Simulation summary

optB86b-vdW on r2SCAN geometries gives K migration by the vacancy mechanism in MoSi2 (I4/mmm) (on Si's site, paired with a vacancy of Si, rich limits set by the pure elements or spontaneous vacancies, ignoring other compounds) (remark: the same calculation in r2SCAN missed its lab check; may not be converged with the cell's size; diffusion in real samples may be far faster) a Q with thermal equilibrium vacancies (Mo-rich limit) of 1.86 eV and a Q with thermal equilibrium vacancies (Si-rich limit) of 2.55 eV.
ωB97X-D3(BJ) gives the gas-phase reaction Ta(OH)I4 + H2O → Ta(OH)2I3 + HI an entropy of activation at 298 K with respect to the free reactants (singlet channel, 1 bar standard state) of -158.5 J/(mol K) and a zero-point energy correction to the activation enthalpy from separated reactants (singlet pathway) of -6.6 kJ/mol.